Computed values

With HSE06, we obtain for CrSbBi (C2/m) a D(E) averaged from about 0.2 eV below to about 0.2 eV above E$_F$ of 0.419 states/eV per atom.
With BEEF-vdW, we obtain for Ti3NiS6 (R-3) (-0.8% biaxial strain in the (0001) plane) a D(E) averaged from about 0.2 eV below to about 0.2 eV above E$_F$ of 0.389 states/eV per atom, an energy difference ΔE with respect to the unstrained lattice of 1.359 meV/atom and a mean biaxial stress (tension positive) of -1.411 GPa.
Calculations on 1T-SiTe$_2$ with HISS yield a D(E) averaged from about 0.2 eV below to about 0.2 eV above E$_F$ of 0.285 states/eV per atom and an average electron speed at the Fermi level of 5.292 10⁵ m/s.
Calculations on Ni2CuPb (Pmmn) with r2SCAN (remark: doubtful: the average over energy may be far from the value at the Fermi level itself, and can even change the other way) yield a D(E) averaged from about 0.2 eV below to about 0.2 eV above E$_F$ of 0.531 states/eV per atom.
Calculations on PdPt$_2$NiGe$_2$ (P3m1) (pressurized to 4.5 GPa) with LDA yield a D(E) averaged from about 0.2 eV below to about 0.2 eV above E$_F$ of 0.387 states/eV per atom.
With PBEsol, we obtain for RuCo$_2$GeSi$_2$ (Amm2) (-1% axial strain in the [001] direction) (remark: doubtful: the average over energy may be far from the value at the Fermi level itself, and can even change the other way) a D(E) averaged from about 0.2 eV below to about 0.2 eV above E$_F$ of 0.621 states/eV per atom.
With PBEsol, we obtain for Lu$_3$ZrAs$_4$ (Cmmm) a D(E) averaged from about 0.2 eV below to about 0.2 eV above E$_F$ of 0.242 states/eV per atom, a VRH shear modulus G of 65.69 GPa, a modulus of elasticity (Hill average) of 160.9 GPa, a Poisson's ratio (Hill) of 0.225, an aggregate compressional wave velocity V$_P$ of 4.552 km s⁻¹ and a v$_t$ (polycrystal) of 2.713 km s⁻¹.
With r2SCAN, we obtain for YAgAl (P6$_3$/mmc) (same cell size and shape as YZnAl) a D(E) averaged from about 0.2 eV below to about 0.2 eV above E$_F$ of 0.600 states/eV per atom.
With PBEsol, we obtain for NiWAs$_2$ (P6$_3$/mmc) (same cell size and shape as NiWP$_2$) a D(E) averaged from about 0.2 eV below to about 0.2 eV above E$_F$ of 0.245 states/eV per atom, a VRH shear modulus G of 128.3 GPa, a modulus of elasticity (Hill average) of 339.3 GPa, an elastic stiffness constant C$_{11}$ of 412.6 GPa, an elastic stiffness constant C$_{12}$ of 251.9 GPa and an elastic stiffness constant C$_{13}$ of 265.0 GPa.
Calculations on Ba$_3$Ga$_2$Ge$_2$ (Immm) with r2SCAN yield a D(E) averaged from about 0.2 eV below to about 0.2 eV above E$_F$ of 0.332 states/eV per atom.
With LDA, we obtain for Pt$_5$NiPd$_4$ (P4/mmm) a D(E) averaged from about 0.2 eV below to about 0.2 eV above E$_F$ of 1.820 states/eV per atom and a largest local spin magnetic moment μ$_{spin}$ of 0.000 μ_B.
With rev-vdW-DF2, we obtain for TiSnPtSe$_6$ (P3m1) a D(E) averaged from about 0.2 eV below to about 0.2 eV above E$_F$ of 0.247 states/eV per atom.
Calculations on Zr2SiC (P63/mmc) (+0.5% biaxial strain in the (0001) plane) with PBEsol yield a D(E) averaged from about 0.2 eV below to about 0.2 eV above E$_F$ of 0.354 states/eV per atom, an energy difference ΔE with respect to the unstrained lattice of 0.705 meV/atom and a mean biaxial stress (tension positive) of 1.437 GPa.
With OFR2, we obtain for TiCo$_4$Pt (F-43m) (remark: doubtful) a D(E) averaged from about 0.2 eV below to about 0.2 eV above E$_F$ of 1.377 states/eV per atom, a DOS spin polarization near E$_F$ of -72.16 % and a largest local spin magnetic moment μ$_{spin}$ of 1.534 μ_B.
With MS2, we obtain for ZrTi$_2$C$_3$ (Immm) (under +2.4% shear between [100] and [001]) a D(E) averaged from about 0.2 eV below to about 0.2 eV above E$_F$ of 0.138 states/eV per atom.
With r2SCAN, we obtain for Co$_2$Pd$_3$Fe (Pmm2) (-1% axial strain in the [001] direction) a D(E) averaged from about 0.2 eV below to about 0.2 eV above E$_F$ of 0.792 states/eV per atom, a DOS spin polarization near E$_F$ of -68.74 % and a largest local spin magnetic moment μ$_{spin}$ of 3.246 μ_B.